Calculated properties

## cubic NiCu7 [Fm-3m, No. 225]
r²SCAN+rVV10 results
density of states within about 0.2 eV of the Fermi energy: 0.317 states/eV per atom

## RbKSeS [P3m1]
SCAN results
formation enthalpy: -1.10 eV atom⁻¹

## BaTl2S4 [Cccm]
DFT-PBEsol results
direction-averaged hole mass mh (harmonic mean): 0.674 m_0
GH: 14.87 GPa
E_Hill: 38.55 GPa
ν_VRH: 0.296
longitudinal wave velocity of the polycrystalline aggregate: 3.003 km s⁻¹

## alpha-W2C [P-3m1, No. 164]
SG4 results
computed bandgap energy: 0.00 eV
measured: W2C (orthorhombic, Pbcn): band gap 0 eV (metallic, no gap)

## monoclinic Ba2Sn3O8 [C2/m, No. 12], ε_biax = -1.5% in the (001) plane
DFT-r2SCAN results
computed Eg (direct): 3.415 eV

## Y2Ir2Ag [Immm]
N12 results
computed bandgap energy: 0.00 eV

## Hf2WAl3 [R-3m]
DFT-r2SCAN results
density of states within about 0.2 eV of the Fermi energy: 0.573 states/eV per atom
directionally averaged bare plasma frequency: 4.012 eV
ωp (basal plane): 3.419 eV
unscreened plasma frequency along c: 4.992 eV
⟨ρλ⟩ (orientational average): 14.43 10⁻¹⁶ Ω m²
basal-plane ρλ: 18.61 10⁻¹⁶ Ω m²

## Ga4SnSb2Te [I-42m]
DFT-r2SCAN results
mean atomic volume: 29.4 Å³ per atom

## tetragonal Sr4SbPBr2 [I-4m2, No. 119]
optB88-vdW results
direction-averaged hole mass mh (harmonic mean): 0.546 m_0
GH: 19.73 GPa
E_Hill: 48.76 GPa
highest zone-center phonon frequency of the computed cell: 255.1 1/cm
enthalpy of mixing ΔH_mix from the I41/amd end members Sr2SbBr and Sr2PBr: 14.06 meV per atom
ν_VRH: 0.235

## Sr2Cd4AlInSi2 [C2], on the lattice of Sr2Zn4AlInSi2
DFT-r2SCAN results
frequency of the lowest Γ-point optical mode (negative values denote imaginary frequencies): 58.97 1/cm

## rhombohedral NbS2H [R3m, No. 160]
rev-vdW-DF2 results
electron effective mass: 0.70 m_0

## AgSbS [C2/m]
DFT-r2SCAN results
shortest Sb–neighbor distance in the first coordination shell: 2.501 angstrom
maximum distance from Sb to its first-shell neighbors: 2.501 angstrom

## tetragonal SnCdSeTe [P4mm, No. 99]
SevenNet-l3i5 (machine-learned potential) results
B0: 29 GPa

## orthorhombic Nb4Mo3Ru [Pmmm, No. 47]
DFT-PBEsol results
remark: without LO-TO splitting
maximum zone-center phonon frequency (no LO-TO splitting): 258 1/cm

## monoclinic ordered Cs0.5Rb0.5AlS2 [C2, No. 5], -3% uniaxial deformation along [010], cell otherwise fixed
DFT-r2SCAN results
elastic strain energy: 2.321 meV per atom
applied uniaxial stress (σ > 0 for tension): -0.857 GPa

## orthorhombic Li2CaGeSe2S2 [Fmm2, No. 42]
G0W0+BSE results
n_BSE(589 nm): 2.454